Computed values

When the reaction CH3NH* → CH2NH* + H* on Mo/N-terminated β-Mo2N(001) is calculated with r2SCAN+rVV10//rev-vdW-DF2 (remark: the same calculation in rev-vdW-DF2 missed its lab check), the barrier height from the adsorbed reactant to the transition state is 0.74 eV.
We ran r2SCAN+rVV10//rev-vdW-DF2 on BOC(CH3)(CHC(CH3)(O))* → acac* + B* on the Ru(0001) surface (acac: acetylacetonate) (remark: the same calculation in rev-vdW-DF2 missed its lab check) and found that its barrier height from the adsorbed reactant to the transition state is 1.17 eV.
When the reaction MoCpCl* → MoCl* + (Cp)* on Mo(110) is calculated with RPBE//rev-vdW-DF2, the barrier height from the adsorbed reactant to the transition state is 0.37 eV.
We ran optB88-vdW//rev-vdW-DF2 on the reaction TiI3* → TiI2* + I* on Si/Ti-terminated Ti5Si3(0001) (remark: the same calculation in rev-vdW-DF2 missed its lab check; the saddle is mainly another motion than the bond's breaking) and found that its barrier height from the adsorbed reactant to the transition state is 0.05 eV.